Calculated properties

C8H9N5O2S (space group P-1, #2) / r2SCAN+rVV10 / CBM effective mass 6.90 m₀
Li5ReO6 (space group C2/m, #12) / DFT-r2SCAN / CBM effective mass 1.90 m₀
RaCu2O4 (space group I4_1/a, #88) / DFT-r2SCAN / CBM effective mass 9.10 m₀
CrPSe (space group P2_13, #198) / DFT-r2SCAN / CBM effective mass 1.80 m₀
C15H15F2N3O4S (space group P-1, #2) / r2SCAN+rVV10 / CBM effective mass 11.00 m₀
TlTbMgBr6 (space group P-31c) / r2SCAN+rVV10 / CBM effective mass 1.10 m₀
CeThS4 (space group P4/mmm, #123) / DFT-r2SCAN / CBM effective mass 11.00 m₀
Er2Mo3O10(SeO3)2·H2O (space group P21/m) / DFT-r2SCAN / CBM effective mass 2.00 m₀
C10H6N4O4 (space group P2_1/c, #14) / r2SCAN+rVV10 / CBM effective mass 3.10 m₀
C9H10BF3N3P (space group P2_1, #4) / r2SCAN+rVV10 / CBM effective mass 3.90 m₀
SrGaH5 (space group Pnma) / DFT-r2SCAN / CBM effective mass 0.74 m₀
K3UI2Br6 (space group C2/m, #12) / r2SCAN+U / CBM effective mass 31.00 m₀
C8H6N2O5W (space group P-1, #2) / r2SCAN+rVV10 / CBM effective mass 1.90 m₀
Na2Hg(CO3)2 (space group R-3, #148) / DFT-r2SCAN / CBM effective mass 0.71 m₀
Tl2CaF4 (space group I4/mmm, #139) / DFT-r2SCAN / CBM effective mass 0.56 m₀
K2BiF5 (space group Pnma, #62) / DFT-r2SCAN / CBM effective mass 1.20 m₀
Ge3Te2Se (space group Pmmn, #59) / r2SCAN+rVV10 / CBM effective mass 0.17 m₀
C2H2F3KO4S (space group P2_1/c, #14) / r2SCAN+rVV10 / CBM effective mass 0.84 m₀
Cs4CdBi2 (space group R-3m, #166) / r2SCAN+rVV10 / CBM effective mass 0.26 m₀
Tl3Mg2SnCl9 (space group P-3m1, #164) / r2SCAN+rVV10 / CBM effective mass 0.51 m₀
NaCrSe2 (space group R-3m, #166) / DFT-r2SCAN / CBM effective mass 0.52 m₀
Cs2SnAs2Se9 (space group P2_1, #4) / r2SCAN+rVV10 / CBM effective mass 0.49 m₀
Rb2SF6 (space group Fm-3m, #225) / DFT-r2SCAN / CBM effective mass 1.70 m₀
CuCo(SO4)2 (space group P2_1/c, #14) / r2SCAN+U / CBM effective mass 10.00 m₀